Calculated properties

- C₈Mo₃Si₅ (space group P3m1), N_C (site 4 of 8), doped with 4.17% nitrogen: revTPSS density of states N(E) averaged over approximately E_F ± 0.4 eV 0.399 states/eV per atom
- Al₂As₃In₄N₃ (space group Cm): PET-MAD-S 1.6 (machine-learned potential) G_Hill 37.48 GPa, E_Hill 99.06 GPa, highest Gamma-point phonon wavenumber of the calculated cell 667.4 cm⁻¹, ΔE_mix vs. Cmc21 In₂AlN₃ and Cmc21 In₂AlAs₃ 137.5 meV/atom, isotropic Poisson ratio (VRH) 0.322, Vickers hardness (empirical model) 5.660 GPa
- K₆MnSe₄ (potassium manganese selenide) (space group P6₃mc), neutral V_Se (7-fold site), 44 atoms per supercell: PBEsol largest host-atom relaxation distance 0.128 Å
- TmZn intermetallic (space group Pm-3m): WC magnetization M 0.64 μB/atom
- CuGaAl4O8 (space group F-43m), Mg substituting for Al, 1 in 8: LDA density of states N(E) averaged over approximately E_F ± 0.4 eV 0.207 states/eV per atom
- dibismuth tritelluride (Bi₂Te₃), isolated sheet: PBE+D3(BJ) ionization energy 5.44 eV
- zinc blende cadmium(II) telluride(110) surface, thickness t = 7.0 Å: revPBE (remark: doubtful: it includes the strain energy of another functional's geometry) surface energy 0.22 J/m^2
- BiSbSeTe₂, isolated sheet: SCAN calculated largest energy gap near the Fermi level 0.827 eV, calculated HOMO-LUMO gap 0.827 eV
- HfZrZn intermetallic, (110) slab, ~9 Å thick: LDA vacuum work function 4.34 eV
- ScVGe₄ (scandium vanadium germanide) (space group F222): MACE-MPA-0 (machine-learned potential) cell volume per atom 16.2 Å^3/atom
- zirconium(IV) oxide (ZrO₂) (space group Pnma), (010) slab, thickness t = 8.0 Å: BLYP (remark: doubtful: it includes the strain energy of another functional's geometry) surface energy 0.49 J/m^2; vs lab value: ZrO2 (monoclinic, P21/c): mean surface energy = 2.9 J/m² (surface enthalpy, hydrated surface, averaged over facets, calorimetry on nanoparticles)
- NaAgSc₂Te₄ (sodium silver scandium telluride) (space group P4/mmm), Br_Te (next to 2 Ag and 4 Sc), site fraction 1/16: r2SCAN density of states N(E) averaged over approximately E_F ± 0.4 eV 0.254 states/eV per atom
- C₂SiZr(11-20) surface (space group R3m), thickness t = 8.2 Å: PBEsol surface energy 1.47 J/m^2
- yttrium trichloride (YCl₃) (space group C2/m), isolated sheet, layer count 1: rSCAN calculated min. direct gap 5.518 eV
- ZrTi₂TaSi₈ (zirconium titanium tantalum silicide) (space group Pmm2): SCAN formation enthalpy -0.47 eV atom⁻¹
- Be₃CdS₂Te₂(11-20) surface (space group R3m), thickness t = 3.9 Å: MACE-MPA-0 (machine-learned potential) surface energy 0.20 J/m^2
- molybdomenite (lead(II) selenite), isolated sheet, layer count 3: PBE+rVV10L CBM depth below vacuum 3.00 eV
- Ge₂Pt₃SiTi₃ (space group I-4m2): PBE C13 129.4 GPa, C33 209.9 GPa, C44 82.70 GPa
- A15 Nb3Sn (space group Pm-3n), neutral Nb vacancy, 32-atom cell: r2SCAN density of states N(E) averaged over approximately E_F ± 0.4 eV 0.993 states/eV per atom
- ordered In₀.₂₅Ga₀.₇₅S (space group P3m1), neutral V_S (site 3 of 4), 32 atoms per supercell: PBE+rVV10L calculated largest energy gap near the Fermi level 0.502 eV, calculated HOMO-LUMO gap 0.502 eV
- dilithium disulfide (LiS) (space group P6₃/mmc): r2SCAN a-axis lattice constant 3.960 Å, c-axis length 9.582 Å, ρ 1.991 g/cm³, mean NN distance 2.361 Å, nearest-neighbor distance averaged over S atoms 2.138 Å
- α-tin(II) oxide (space group P4/nmm), isolated sheet, layer count 1: vdW-DF-cx CBM depth below vacuum 2.52 eV; vs lab value: SnO (P4/nmm): electron affinity = 3.8 eV (printed film about 4 nm thick, UPS)
- germanium(II) telluride (GeTe), isolated sheet: HSE06 calculated bandgap energy 1.18 eV
- rhombohedral diantimony triselenide, neutral V_Sb, 35-atom host supercell, Se-rich regime: r2SCAN+rVV10 (remark: doubtful: it includes the strain energy of another functional's geometry) formation enthalpy 0.77 eV